monoclinic hafnium oxide (P2₁/c), C-on-O substitution next to a Ti-on-Hf substitution, charge +1, spin 1/2, on the O site with 3 Hf at a mean 2.08 Å, about C1 symmetry, nucleus: Hf with 6 O at 2.03 to 2.24 Å and 1 C at 2.68 Å, 2.68 Å from the atom with the most spin; r2SCAN on HSE06 geometries (remark: hardly checked against measurements for such a metal; this charge is never the stable one; the isotropic part lacks core polarization); isotropic hyperfine coupling constant of ¹⁷⁷Hf: 8.19 MHz; ¹⁷⁷Hf dipolar HFC A_dip (A∥ = A_iso + 2A_dip): 1.41 MHz